Simulation summary

Compound  System  Theory  Remark  Log10 of the binding constant at 25 °C
reaction of [Ru(CH3N5)(OH)(H2O)4]²⁺ with CH2N5⁻ in water to give [Ru(CH3N5)2(OH)2(H2O)2]⁺ and H2O  ligand, in any protonation state: 5-aminotetrazolate  LC-ωPBE-D3(BJ)/SMD//B3LYP-D4 with no outer waters  the same calculation in ωB97M-V/SMD missed its lab check; the method's mean absolute error on like measurements is 8.8 log units  16.7